First-principles data

* amorphous SiO2 with 4.1 OH per nm², C atom (in C6H6N; bonded to H and 2 C; one of 5 alike) of the adsorbed product of the step OH* + aniline → NHPh* + H2O, coverage 0.69 per nm²: PBEsol ΔSCF on r2SCAN+rVV10 geometries (remark: not checked against measurements; one small patch, and a learned potential made the glass; the surface is metastable, as it has a lower form; the product may have lower forms) core-level C 1s binding-energy shift (relative to C bonded to H and 2 C in gaseous aniline, 1.39 and 1.40 Å from its heavy neighbours) 0.02 eV
* clean Ru(0001) surface, C atom (in C9H9O3Ru; bonded to 3 C and Ru) of the adsorbed product of the step Ru(dmbd)(CO)3 → C9H9O3Ru* + H* (Ru(dmbd)(CO)3 dissociates at a C-H bond of one of the diene's methyls; dmbd = 2,3-dimethylbutadiene), coverage 0.99 per nm²: RPBE ΔSCF on r2SCAN+rVV10 geometries (remark: not checked against measurements; the product may have lower forms) core-level C 1s binding-energy shift (relative to C bonded to 3 C and Ru in gaseous Ru(dmbd)(CO)3, after adding the adsorbate-free surface's work function) -0.70 eV